Computed values

Crystal	Space group	System	Theory	Remark	Result
kesterite Ag2ZnSnTe4	-	wavelength: 900, thickness: 500, diameter: 5, bias: 0, gap: HSE06, bands: semilocal	a photodiode's simulation (drift-diffusion, with HSE06's gap and AMSET on r²SCAN's bands)	-	photodiode bandwidth 58.62 GHz; quantum efficiency at 900 nm 94 %; bandwidth-efficiency product 55.33 GHz; saturation current density 5411.2 A/cm²
orthorhombic GeS	-	-	a photodiode's simulation (drift-diffusion, with HSE06's gap and AMSET on r²SCAN's bands)	-	photodiode bandwidth 5.14 GHz; bandwidth-efficiency product 5.14 GHz; saturation current density 498.2 A/cm²; quantum efficiency at 355 nm 100 %
Si2BP	I-42d	-	a photodiode's simulation (drift-diffusion, with HSE06's gap and AMSET on r²SCAN's bands)	-	photodiode bandwidth 84.36 GHz; bandwidth-efficiency product 1.96 GHz; saturation current density 8946.2 A/cm²; quantum efficiency at 580 nm 2 %
CaNdAlO4	I4mm	-	a photodiode's simulation (drift-diffusion, with HSE06's gap and AMSET on r²SCAN's bands)	-	photodiode bandwidth 3.80 GHz; bandwidth-efficiency product 3.80 GHz; saturation current density 613.3 A/cm²; quantum efficiency at 193 nm 100 %
BaGa2Se4	Cccm	-	a photodiode's simulation (drift-diffusion, with HSE06's gap and AMSET on r²SCAN's bands)	-	photodiode bandwidth 6.34 GHz; bandwidth-efficiency product 6.34 GHz; saturation current density 470.1 A/cm²; quantum efficiency at 213 nm 100 %
Li8GeO6	P6_3cm, No. 185	-	a photodiode's simulation (drift-diffusion, with HSE06's gap and AMSET on r²SCAN's bands)	-	photodiode bandwidth 4.96 GHz; bandwidth-efficiency product 4.96 GHz; saturation current density 321.9 A/cm²; quantum efficiency at 193 nm 100 %
HfTeO5	C2/c, No. 15	wavelength: 248, thickness: 2000, diameter: 80, bias: 5, gap: HSE06, bands: semilocal, shift: -0.54	a photodiode's simulation (drift-diffusion from r²SCAN and HSE06, with an input set by hand)	with an input set by hand	photodiode bandwidth 3.61 GHz; quantum efficiency at 248 nm 100 %; bandwidth-efficiency product 3.61 GHz; saturation current density 414.6 A/cm²
Mg3TeO6	R-3, No. 148	wavelength: 213, thickness: 1200, diameter: 40, bias: 3, gap: HSE06, bands: semilocal, electron mobility: 36	a photodiode's simulation (drift-diffusion from r²SCAN and HSE06, with an input set by hand)	with an input set by hand	photodiode bandwidth 6.5058 GHz; quantum efficiency at 213 nm 100 %; bandwidth-efficiency product 6.49 GHz; saturation current density 1023.4 A/cm²
tetragonal YOF	-	-	a photodiode's simulation (drift-diffusion, with HSE06's gap and AMSET on r²SCAN's bands)	for evenly absorbed light, since the calculation absorbs none	photodiode bandwidth 0.69 GHz; saturation current density 271.7 A/cm²
SnS2	P2_1/c, No. 14	-	a photodiode's simulation (drift-diffusion, with HSE06's gap and AMSET on r²SCAN's bands)	-	photodiode bandwidth 2.14 GHz; bandwidth-efficiency product 2.14 GHz; saturation current density 108.4 A/cm²; quantum efficiency at 355 nm 100 %
chalcopyrite-type CuPN2	-	-	a photodiode's simulation (drift-diffusion, with HSE06's gap and carriers and r²SCAN+rVV10's spectrum)	for evenly absorbed light, since the calculation absorbs none	photodiode bandwidth 21.40 GHz; saturation current density 9354.6 A/cm²
CaSnO3	R-3	-	a photodiode's simulation (drift-diffusion, with HSE06's gap and AMSET on r²SCAN's bands)	for evenly absorbed light, since the calculation absorbs none	photodiode bandwidth 8.07 GHz; saturation current density 4339.3 A/cm²
BiSbS3	Pnma, No. 62	-	a photodiode's simulation (drift-diffusion, with HSE06's gap and AMSET on r²SCAN's bands)	-	photodiode bandwidth 5.55 GHz; bandwidth-efficiency product 5.55 GHz; saturation current density 5048.2 A/cm²
MgCdSn2P4	I-4, No. 82	-	a photodiode's simulation (drift-diffusion, with HSE06's gap and AMSET on r²SCAN's bands)	-	photodiode bandwidth 24.69 GHz; bandwidth-efficiency product 24.69 GHz; saturation current density 2955.4 A/cm²; quantum efficiency at 213 nm 100 %
YInN2	Pna2_1, No. 33	-	a photodiode's simulation (drift-diffusion, with HSE06's gap and AMSET on r²SCAN's bands)	-	photodiode bandwidth 5.85 GHz; bandwidth-efficiency product 5.85 GHz; saturation current density 412.8 A/cm²; quantum efficiency at 248 nm 100 %
Ba3Lu4O9	R3, No. 146	-	a photodiode's simulation (drift-diffusion, with HSE06's gap and AMSET on r²SCAN's bands)	-	photodiode bandwidth 1.76 GHz; bandwidth-efficiency product 1.76 GHz; saturation current density 358.0 A/cm²; quantum efficiency at 193 nm 100 %